Computed values

compound  space group  theory  theoretical density [g/cm^3]  ΔE vs. competing phases [meV/atom]
Na2NiO4Pb  C2/m  r2SCAN+U  6.64  24